{"compound": "a-Si0.7Ho0.3O1.85/GaN interface", "method": "r2SCAN with hybrid band edges", "remark": "a learned potential made the glass; this method failed a lab check: barrier for electrons; 4f levels left out", "conduction band offset of Si0.7Ho0.3O1.85 with respect to GaN [eV]": 3.421}
{"compound": "cubic Sr3SnO(110)/cubic InAs(110) stack", "method": "r2SCAN+rVV10", "remark": "this method failed a lab check: work of separation", "work per unit area to separate the interface into two free surfaces [J m⁻²]": 1.00}
{"compound": "hexagonal LaCu2(0001)/β-Zr2N2S(0001)", "method": "r2SCAN+rVV10 with HSE06 band edges", "remark": "this method failed a lab check: a barrier's change between two metals on one substrate", "Schottky barrier height for electrons [eV]": -0.22, "Schottky barrier height for holes [eV]": 1.66}
{"compound": "hexagonal Nb4AlC3(0001)/α-CaF2(110)", "method": "r2SCAN+rVV10 with HSE06 band edges", "remark": "this method failed a lab check: a barrier's change between two metals on one substrate", "Schottky barrier height for electrons [eV]": 2.79, "Schottky barrier height for holes [eV]": 6.70}
{"compound": "rhombohedral LaAlO3(01-12)/face-centered cubic Pt(100) stack", "method": "r2SCAN+rVV10", "remark": "this method missed its lab check", "clamped-ion relative permittivity of the film in the thickness direction": 4.44}
{"compound": "rutile-type IrO2(110)/cubic NaBr(100)", "method": "r2SCAN+rVV10 with HSE06 band edges", "remark": "this method failed a lab check: a barrier's change between two metals on one substrate", "Schottky barrier height for electrons [eV]": 2.99, "Schottky barrier height for holes [eV]": 2.35}
{"compound": "interface of MgSe1−xTex (x = 0.4375) with HgxCd1−xSe (x = 0.4375) on Zn0.625Mg0.375Te(001)", "method": "HSE06 + SOC", "conduction band offset of Hg0.4375Cd0.5625Se with respect to MgSe0.5625Te0.4375 [eV]": -1.932, "valence band offset of MgSe0.5625Te0.4375 with respect to Hg0.4375Cd0.5625Se [eV]": -0.365, "calculated band gap E_g of MgSe0.5625Te0.4375 [eV]": 2.855, "calculated band gap E_g of Hg0.4375Cd0.5625Se [eV]": 0.558}
{"compound": "P42/mnm MgF2(101) on Im-3m Fe(110)", "method": "r2SCAN+rVV10", "remark": "an idealized interface; this method failed its lab check", "reciprocal of the relaxed-ion interface capacitance per unit area [m²/F]": -2.3, "added EOT (electronic + ionic response) [Å]": -0.8}